Calculated properties

ScPb2TaO6 (space group P4/mmm, #123) | vdW-DF-cx (remark: doubtful) | harmonic average of the effective mass of holes over crystal directions 0.489 m_0